Simulation summary

With DFT (r2SCAN), we obtain for an O vacancy with added H near the interface of Al2O3 on GaN(0001) (0.8 Å into the amorphous Al2O3 from interface 1, the Ga face, (0001), of GaN against Al2O3) (remark: one site in one model; a lower structure may be missing; includes a wider rearrangement of the stack; not checked against measurements) a binding energy (positive if bound) relative to interstitial H 5.1 Å into the amorphous Al2O3 (Fermi level at mid-gap of GaN) of -0.05 eV.